Computed values

An O atom (bonded to 1 In, 1 Ga and 2 Zn at 1.83 to 2.25 Å) in amorphous oxide with a metal composition of In:Ga:Zn = 2:1:2 (defect-free, quenched sample 3) was studied in r2SCAN (remark: such values missed their lab check; a learned potential made the glass), where its NQCC C_Q for ¹⁷O equals -2.51 MHz and its electric field gradient asymmetry parameter equals 0.66.
An O atom (bonded to 2 In and 2 Zn; 2.86 Å from the defect) at an O vacancy holding one H (charge +1; as H on metal; the missing O was bonded to 1 In, 1 Ga and 2 Zn; nearest metals Zn at 2.1 Å, Ga at 2.1 Å, In at 2.1 Å, Zn at 2.3 Å and Zn at 3.3 Å) in InGaZnO₄ in the amorphous phase was studied in HSE06 on r2SCAN geometries (remark: such values missed their lab check; a learned potential made the glass; the sign means little, as η is near 1), where its NQCC C_Q for ¹⁷O equals -2.02 MHz.
An O atom (bonded to 1 In, 1 Ga and 1 Zn; 1.88 Å from the defect) at interstitial H (charge -1; as a hydroxyl; nearest metals Zn at 2.2 Å, In at 2.4 Å, In at 2.6 Å, Ga at 2.7 Å and Zn at 3.2 Å) in amorphous In-Ga-Zn oxide (In:Ga:Zn = 4:1:1) was studied in LAK on r2SCAN geometries (remark: such values missed their lab check; a learned potential made the glass; the structure isn't a minimum in HSE06; metals trap two of the electrons, and in HSE06 such forms are almost never as stable as charge +1; includes a lasting rearrangement of the glass), where its NQCC C_Q for ¹⁷O equals 4.98 MHz.
An O atom (bonded to 2 In and 2 Ga; 3.76 Å from the defect) at interstitial H (charge -1; as H on metal; nearest metals Ga at 1.6 Å, Ga at 2.5 Å, Ga at 2.5 Å, In at 2.9 Å and Ga at 3.2 Å) in amorphous indium gallium oxide with an atomic In:Ga ratio of 1:1 was studied in r2SCAN (remark: such values missed their lab check; a learned potential made the glass; usually not the lowest form at this charge), where its NQCC C_Q for ¹⁷O equals -1.91 MHz and its electric field gradient asymmetry parameter equals 0.70.
An O atom (bonded to 3 In and 1 Ga; 3.08 Å from the defect) at an O vacancy (charge 0; the missing O was bonded to 1 In and 2 Ga; nearest metals Ga at 1.5 Å, In at 1.9 Å, Ga at 2.4 Å, Ga at 2.7 Å and Ga at 3.5 Å) in amorphous In-Ga oxide (In:Ga = 3:1) was studied in LAK on r2SCAN geometries (remark: such values missed their lab check; a learned potential made the glass), where its NQCC C_Q for ¹⁷O equals 2.44 MHz.
Within LAK on r2SCAN geometries, an O atom (bonded to 4 Ga; 3.26 Å from the defect) at an O vacancy (charge 0; the missing O was bonded to 2 Ga; nearest metals Ga at 1.3 Å, Ga at 1.6 Å, Ga at 3.0 Å, Ga at 3.5 Å and Ga at 3.7 Å) in Ga₂O₃ in the amorphous phase (remark: such values missed their lab check; a learned potential made the glass; includes a lasting rearrangement of the glass) is found to have a NQCC C_Q for ¹⁷O of -4.24 MHz.
Within r2SCAN, an O atom (bonded to 1 In, 1 Ga and 2 Zn; 3.13 Å from the defect) at an O vacancy holding one H (charge +1; as H on metal; the missing O was bonded to 2 In and 2 Zn; nearest metals Zn at 1.9 Å, In at 2.1 Å, In at 2.9 Å, Zn at 3.1 Å and Ga at 3.1 Å) in amorphous oxide with a metal composition of In:Ga:Zn = 3:1:2 (remark: such values missed their lab check; a learned potential made the glass; the sign means little, as η is near 1) is found to have a NQCC C_Q for ¹⁷O of 3.29 MHz and an electric field gradient asymmetry parameter of 0.94.
Within HSE06 on r2SCAN geometries, an O atom (neighbours Zn at 1.99 Å (which has 4 O), In at 2.13 Å (5 O), In at 2.19 Å (7 O), In at 2.37 Å (5 O); 2.57 Å from the defect) at an O vacancy holding two H (charge 0; as two H on metals; the missing O was bonded to 4 In; nearest metals In at 2.1 Å, In at 2.2 Å, In at 2.7 Å, In at 3.0 Å and In at 3.5 Å) in amorphous indium zinc oxide with an atomic In:Zn ratio of 2:1 (remark: such values missed their lab check; a learned potential made the glass; the structure isn't a minimum in HSE06) is found to have a NQCC C_Q for ¹⁷O of -1.87 MHz and an electric field gradient asymmetry parameter of 0.15.
Within r2SCAN, an O atom (bonded to 1 In, 1 Ga and 2 Zn; 2.59 Å from the defect) at an O vacancy holding one H (charge -1; as H on metal; the missing O was bonded to 1 In, 1 Ga and 1 Zn; nearest metals In at 1.7 Å, In at 2.0 Å, In at 2.3 Å, Zn at 2.3 Å and Zn at 3.7 Å) in amorphous In-Ga-Zn oxide (In:Ga:Zn = 5:1:6) (remark: such values missed their lab check; a learned potential made the glass; the structure isn't a minimum in HSE06; metals trap two of the electrons, and in HSE06 such forms are almost never as stable as charge +1; the sign means little, as η is near 1) is found to have a NQCC C_Q for ¹⁷O of 2.57 MHz and an electric field gradient asymmetry parameter of 0.90.
An O atom (bonded to 2 In, 1 Ga and 1 Zn; 2.66 Å from the defect) at interstitial H (charge -1; as a hydroxyl; nearest metals Ga at 2.3 Å, Ga at 2.8 Å, In at 2.9 Å, Zn at 2.9 Å and In at 3.3 Å) in amorphous oxide with a metal composition of In:Ga:Zn = 2:2:1 was studied in LAK on r2SCAN geometries (remark: such values missed their lab check; a learned potential made the glass; metals trap two of the electrons, and in HSE06 such forms are almost never as stable as charge +1; includes a lasting rearrangement of the glass), where its NQCC C_Q for ¹⁷O equals 2.99 MHz.
An O atom (bonded to 2 Ga and 1 Zn at 1.87 to 1.96 Å) in amorphous oxide with a metal composition of In:Ga:Zn = 1:3:2 (defect-free, quenched sample 2) was studied in LAK on r2SCAN geometries (remark: such values missed their lab check; a learned potential made the glass), where its NQCC C_Q for ¹⁷O equals 5.11 MHz.
An O atom (bonded to 1 In and 3 Zn; 3.39 Å from the defect) at interstitial H (charge -1; as a hydroxyl; nearest metals In at 2.4 Å, Zn at 2.5 Å, Zn at 2.6 Å, Zn at 2.8 Å and Zn at 2.9 Å) in amorphous In-Zn oxide (In:Zn = 1:3) was studied in LAK on r2SCAN geometries (remark: such values missed their lab check; a learned potential made the glass; it may ionize in a larger cell; metals trap two of the electrons, and in HSE06 such forms are almost never as stable as charge +1; includes a lasting rearrangement of the glass; the sign means little, as η is near 1), where its NQCC C_Q for ¹⁷O equals -1.97 MHz.
An O atom (bonded to 3 In at 2.02 to 2.14 Å) in amorphous In-Ga oxide (In:Ga = 2:1) (defect-free, quenched sample 2) was studied in HSE06 on r2SCAN geometries (remark: such values missed their lab check; a learned potential made the glass), where its NQCC C_Q for ¹⁷O equals 6.51 MHz.
An O atom (bonded to 4 In; 3.40 Å from the defect) at an O vacancy holding one H (charge +1; as H on metal; the missing O was bonded to 4 In; nearest metals In at 2.2 Å, In at 2.3 Å, In at 2.5 Å, In at 2.7 Å and Zn at 2.9 Å) in amorphous In-Zn oxide (In:Zn = 5:1) was studied in HSE06 on r2SCAN geometries (remark: such values missed their lab check; a learned potential made the glass; the sign means little, as η is near 1), where its NQCC C_Q for ¹⁷O equals -3.05 MHz.
An O atom (bonded to 2 Ga and 1 Zn; 3.20 Å from the defect) at an O vacancy holding two H (charge +2; as one H on metal and a hydroxyl; the missing O was bonded to 3 Ga; nearest metals Ga at 1.6 Å, Ga at 2.0 Å, Ga at 2.7 Å, Ga at 3.4 Å and Ga at 3.4 Å) in amorphous gallium zinc oxide with an atomic Ga:Zn ratio of 2:1 was studied in HSE06 on r2SCAN geometries (remark: such values missed their lab check; a learned potential made the glass; includes a lasting rearrangement of the glass), where its NQCC C_Q for ¹⁷O equals 5.92 MHz.
Within LAK on r2SCAN geometries, an O atom (bonded to 3 Ga; 2.95 Å from the defect) at an O vacancy holding two H (charge 0; as two H on metals; the missing O was bonded to 3 Ga; nearest metals Ga at 2.0 Å, Ga at 2.0 Å, Ga at 2.5 Å, Ga at 3.2 Å and Ga at 3.6 Å) in amorphous In-Ga oxide (In:Ga = 1:5) (remark: such values missed their lab check; a learned potential made the glass) is found to have a NQCC C_Q for ¹⁷O of 4.30 MHz.
An O atom (bonded to 4 Zn; 2.34 Å from the defect) at interstitial H (charge +1; as a hydroxyl; nearest metals Zn at 2.5 Å, Zn at 2.6 Å, Zn at 2.6 Å, Zn at 2.7 Å and Zn at 2.7 Å) in amorphous In-Zn oxide (In:Zn = 1:1) was studied in LAK on r2SCAN geometries (remark: such values missed their lab check; a learned potential made the glass; the structure isn't a minimum in HSE06; includes a lasting rearrangement of the glass), where its NQCC C_Q for ¹⁷O equals 1.96 MHz.
Within LAK on r2SCAN geometries, an O atom (bonded to 2 In and 1 Ga; 3.92 Å from the defect) at an O vacancy (charge +2; the missing O was bonded to 1 In and 3 Zn; nearest metals Zn at 2.2 Å, In at 2.4 Å, Zn at 2.8 Å, Ga at 3.0 Å and Zn at 3.0 Å) in amorphous In-Ga-Zn oxide (In:Ga:Zn = 1:3:6) (remark: such values missed their lab check; a learned potential made the glass) is found to have a NQCC C_Q for ¹⁷O of 4.10 MHz.
An O atom (bonded to 3 In and 1 Zn; 3.43 Å from the defect) at an O vacancy (charge 0; the missing O was bonded to 3 In; nearest metals In at 2.0 Å, Zn at 2.2 Å, In at 2.4 Å, In at 2.5 Å and In at 2.9 Å) in amorphous oxide with a metal composition of In:Ga:Zn = 5:1:3 was studied in HSE06 on r2SCAN geometries (remark: such values missed their lab check; a learned potential made the glass; the structure isn't a minimum in HSE06; it may ionize in a larger cell), where its NQCC C_Q for ¹⁷O equals 1.44 MHz.
An O atom (bonded to 1 In, 1 Ga and 1 Zn; 3.95 Å from the defect) at interstitial H (charge +1; as a hydroxyl; nearest metals Ga at 2.4 Å, Ga at 2.7 Å, In at 2.8 Å, Ga at 3.1 Å and Ga at 3.4 Å) in amorphous oxide with a metal composition of In:Ga:Zn = 3:2:1 was studied in HSE06 on r2SCAN geometries (remark: such values missed their lab check; a learned potential made the glass), where its NQCC C_Q for ¹⁷O equals 5.18 MHz.
Within LAK on r2SCAN geometries, an O atom (bonded to 3 In and 1 Zn; 2.73 Å from the defect) at interstitial H (charge -1; as H on metal; nearest metals Zn at 1.7 Å, In at 1.9 Å, Zn at 2.7 Å, Ga at 2.9 Å and Zn at 3.4 Å) in amorphous oxide with a metal composition of In:Ga:Zn = 1:1:2 (remark: such values missed their lab check; a learned potential made the glass; usually not the lowest form at this charge; includes a lasting rearrangement of the glass) is found to have a NQCC C_Q for ¹⁷O of -1.36 MHz.
Within HSE06 on r2SCAN geometries, an O atom (bonded to 3 In and 1 Zn; 3.34 Å from the defect) at an O vacancy (charge +2; the missing O was bonded to 1 In and 2 Ga; nearest metals Ga at 2.2 Å, In at 2.3 Å, Ga at 2.4 Å, Ga at 3.4 Å and Zn at 3.5 Å) in amorphous oxide with a metal composition of In:Ga:Zn = 2:3:1 (remark: such values missed their lab check; a learned potential made the glass) is found to have a NQCC C_Q for ¹⁷O of 1.62 MHz.
Within LAK on r2SCAN geometries, an O atom (bonded to 1 In, 1 Ga and 2 Zn; 3.45 Å from the defect) at an O vacancy holding one H (charge +1; as H on metal; the missing O was bonded to 3 In and 1 Zn; nearest metals In at 1.9 Å, In at 2.5 Å, Zn at 2.6 Å, In at 2.7 Å and In at 3.3 Å) in amorphous oxide with a metal composition of In:Ga:Zn = 2:1:1 (remark: such values missed their lab check; a learned potential made the glass; includes a lasting rearrangement of the glass) is found to have a NQCC C_Q for ¹⁷O of 3.52 MHz.
An O atom (bonded to 2 In and 2 Zn; 2.87 Å from the defect) at an O vacancy holding one H (charge -1; as H on metal; the missing O was bonded to 3 In and 1 Zn; nearest metals In at 1.9 Å, In at 2.2 Å, In at 2.2 Å, In at 2.4 Å and Zn at 2.9 Å) in amorphous oxide with a metal composition of In:Ga:Zn = 4:2:3 was studied in LAK on r2SCAN geometries (remark: such values missed their lab check; a learned potential made the glass; it may ionize in a larger cell; metals trap two of the electrons, and in HSE06 such forms are almost never as stable as charge +1; the sign means little, as η is near 1), where its NQCC C_Q for ¹⁷O equals -2.34 MHz.